Simulation summary

Calculations on a sheet of Pt1 Se4 Sn1 (+2.4% uniaxial strain in its plane, at right angles to a shortest lattice vector, other dimensions held) with PBE0@PBE yield a calculated smallest direct gap of 2.396 eV.